DFT results

CaCu5-type YNi₅ by PBE -> density of states within about 0.4 eV of the Fermi energy 1.119 states/eV per atom, spin polarisation in the vicinity of the Fermi level -31.58 %, maximum site-projected spin moment 0.381 μB
aluminum oxide (Al₂O₃) (space group R3m) by HSE06@PBE -> theoretical E_g 5.92 eV; vs experiment: Al2O3 (α, R-3c): band gap = 8.7 eV (single crystal)
Ge1 Na6 Se1 (space group P6̄m2), neutral Na vacancy (9-fold site), relative to the pure elements, supercell of 24 atoms by r2SCAN (remark: doubtful: it includes the strain energy of another functional's geometry) -> defect formation enthalpy ΔH_f 0.84 eV
RbTiPBr2 (space group P-6m2), (11-20) surface, 6.3 Å film by PBEsol -> surface energy per unit area 0.15 J m⁻²
Li2TaNbO6 (space group R-3), (11-20) surface, 10.4 Å film by WC (remark: doubtful: the cells may differ in a second way, such as a distortion that only some of them made, so their differences needn't come from the stated change) -> CBM depth below vacuum 3.68 eV
NiAs-type NiBi, (101̄0)-oriented surface, 14.2 Å thick film by PBEsol -> work function φ 4.21 eV
As1 Nb1 Si1 (space group P4/nmm), (100)-oriented surface, 13.9 Å thick film by PBEsol -> nearest-neighbor distance averaged over all atoms 2.569 Å, geometric slab thickness excluding atomic radii 12.17 Å, minimum interatomic distance 2.428 Å
titanium vanadium sulfide (TiVS₄) (space group P2/m), freestanding sheet, 1 monolayer by PBE+D3(BJ) -> density of states within about 0.2 eV of the Fermi energy 0.561 states/eV per atom
gallium selenide (GaSe), Ga-site Hg in a sheet, -1% in-plane biaxial strain, 5.56% Hg doping by PBEsol -> theoretical largest energy gap near the Fermi level 2.032 eV, theoretical E_gap (HOMO-LUMO) 0.000 eV
6H-ZnS (space group P63mc), (10-10) surface, 4.4 Å film by PBE+D4 -> CBM depth below vacuum 4.10 eV; vs experiment: ZnS (zincblende, F-43m): electron affinity = 3.9 eV
intermetallic NiZn, (110)-oriented film, approx. thickness 8 Å, Hg instead of the outermost Zn by PBEsol -> work function φ 4.66 eV
Cd2 Mg2 S2 Se1 Te1 (space group Pm) by PBEsol -> directional harmonic mean hole mass ⟨1/m_h*⟩⁻¹ 0.416 mₑ, excess enthalpy over a mechanical mixture of Pm Cd₄S₂TeSe and Pm Mg₄S₂TeSe 1.308 meV per atom
TiClF (space group P63/mmc), (11-20) surface, 8.1 Å film by r2SCAN -> maximum site-projected spin moment 0.860 μB
lutetium osmium silicide (LuOs₂Si₂) (space group I4/mmm), (100)-oriented surface, 8.2 Å thick film by PBE -> density of states within about 0.2 eV of the Fermi energy 0.843 states/eV per atom
tetragonal WSi₂, (110)-oriented surface, 11.3 Å thick film by PBE (remark: doubtful: it includes the strain energy of another functional's geometry) -> surface energy per unit area 2.32 J m⁻²
alpha-Zr (space group P6₃/mmc), (101̄0)-oriented surface, 11.0 Å thick film by PBEsol -> density of states within about 0.2 eV of the Fermi energy 1.365 states/eV per atom
FeB-type HfSi (space group Pnma), (100)-oriented surface, 10.3 Å thick film by PBE -> work function φ 2.80 eV
C1 N1 Nb1 Ti1 (space group R3m), C-site Cl, 25% Cl-doped by r2SCAN -> unit-cell parameter a 3.149 Å, cell parameter along the c axis 15.54 Å, average distance from the impurity site to the 6 nearest atoms 2.434 Å, change in average atomic volume 6.690 %
barium hafnium zirconium oxide (Ba₂HfZrO₆) (space group P4/mmm), O-site N (next to 2 Hf), 1 out of 18 by SevenNet-0 (machine-learned potential) -> ΔE_sub 5.15 eV
ordered W₀.₅Mo₀.₅Te₂ (space group P3̄m1), Mo-site Bi, 25% Bi-doped by HSE06 (remark: doubtful) -> total spin magnetic moment of the cell 0.500 μB, maximum site-projected spin moment 0.120 μB
intermetallic CoPt₂NiAl₄ (space group Amm2), +1.5% biaxial strain in the (001) plane, indexed on the ordered cell by RPBE (remark: doubtful: a missing or small moment may come from starting with too little spin, or none) -> density of states within about 0.4 eV of the Fermi energy 0.494 states/eV per atom
ordered In₀.₅Ga₀.₅S (space group P6̄m2), neutral interstitial Li atom, calculated in a cell of 32 atoms by LDA -> theoretical largest energy gap near the Fermi level 0.944 eV, theoretical E_gap (HOMO-LUMO) 0.000 eV
intermetallic NaTl, (001)-oriented film, thickness ≈ 8 Å by LDA (VWN) -> density of states within about 0.2 eV of the Fermi energy 0.670 states/eV per atom
In2SeS (space group R3m), P substituting for S (site 1 of 2), 1 in 8 by LDA -> ΔE_sub 1.86 eV
Ge1 Hf1 O4 (space group Cmmm), neutral O vacancy (next to 1 Ge and 2 Hf), biaxially strained by -0.8% in the (010) plane (ordered-cell indices), supercell of 24 atoms, chemical potentials of the pure elements by PBEsol -> defect formation enthalpy ΔH_f 5.21 eV
Bi2Sb2Se3Te3 (space group Cm), sheet, 2 layers by LDA -> theoretical E_g 0.36 eV
C5 Ge1 (space group P3m1), (112̄0)-oriented surface, 8.3 Å thick film by SCAN -> CBM depth below vacuum 4.42 eV
CuAlTe2 (space group P-3m1) by PBEsol -> unit-cell parameter a 3.956 Å, cell parameter along the c axis 6.452 Å
Ga1 In1 S1 Se1 (space group R3m) by LDA -> theoretical largest energy gap near the Fermi level 0.498 eV, theoretical E_gap (HOMO-LUMO) 0.498 eV
lutetium ruthenium boride (LuRuB₄) (space group Pbam), (010)-oriented surface, 17.1 Å thick film by r2SCAN -> surface energy per unit area 3.09 J m⁻²
L21 MgNi₂Sn, (110)-oriented surface, 6.6 Å thick film by revPBE (remark: doubtful: it includes the strain energy of another functional's geometry) -> surface energy per unit area 0.92 J m⁻²
cotunnite-type CaH₂ (space group Pnma) by HSE06@PBE -> theoretical E_g 4.14 eV